Simulation summary

| compound | case | method | remark | energy change from the stoichiometric interface (relative to O2 and H2 at 0 K, uncorrected) [eV per OH added] |
|---|---|---|---|---|
| short-circuited Ir(111)/Hf0.5Zr0.5O2(111)/Ir(111) capacitor with the film in the ferroelectric Pca2_1 phase | 6 cation planes thick, ordered alloy, fcc Ir strained to fit the film, abrupt single-domain model, polarization counted from cubic fluorite, with 1/2 O added and 1/2 H added for each outermost cation at its top interface, polarized toward the top interface | r²SCAN+rVV10 | not checked against measurements; includes any change in the interface's reconstruction | -2.82 |
| a shorted capacitor of polar (Pca21) Hf0.5Zr0.5O2 (001) between Ti-ended TiN(111) electrodes | 8 cation planes thick, ordered alloy, rock-salt TiN strained to fit the film, abrupt single-domain model, polarization counted from cubic fluorite, with 1/2 O added and 1/2 H added for each outermost cation at its top interface, polarized away from the top interface | r²SCAN+rVV10 | not checked against measurements; the film became distorted at an interface; the reference film became distorted at an interface; includes any change in the interface's reconstruction | -6.00 |